{"compound": "NaTi2CO2", "space_group": "P-3m1", "method": "r²SCAN", "minimum eigenvalue of the electron-phonon resistivity tensor ρe-ph at room temperature [μΩ·cm]": 19.12, "maximum-to-minimum directional resistivity ratio": 77.84, "phonon contribution to the resistivity at 77 K (Ziman formula, r2SCAN meta-GGA) [μΩ·cm]": 1.39, "r2SCAN phonon-limited TCR at room temperature [% per K]": 0.473, "r2SCAN Drude scattering time τ at room temperature [fs]": 10.7, "unscreened plasma frequency ωp from the r²SCAN functional [eV]": 4.00}
{"compound": "PaO2", "space_group": "Fm-3m", "method": "GGA-PBEsol", "minimum eigenvalue of the electron-phonon resistivity tensor ρe-ph at room temperature [μΩ·cm]": 37.08, "maximum-to-minimum directional resistivity ratio": 1.00, "electron-phonon resistivity at 77 K in the Ziman approximation [μΩ·cm]": 2.75, "phonon-limited (1/ρ)(dρ/dT) at room temperature [% per K]": 0.44, "τ_Drude(300 K) [fs]": 12.5, "PBEsol plasma energy [eV]": 3.24}